* surface reaction SiH₂CH₃* → SiHCH₃* + H* on the Ni-terminated δ-Ni₂Si(100) surface (axes b < a < c): rev-vdW-DF2 (remark: this method missed its lab check; the top lies below the separated reactants or products) activation energy (Ea) relative to the adsorbed reactant state 0.35 eV
* the reaction CH3N(CH3)CH2CHN(C)CH3* → CH3N(CH2)CH2CHN(C)CH3* + H* on Al/Co-terminated CoAl(110): optB88-vdW//rev-vdW-DF2 (remark: the same calculation in rev-vdW-DF2 missed its lab check) activation energy (Ea) relative to the adsorbed reactant state 0.79 eV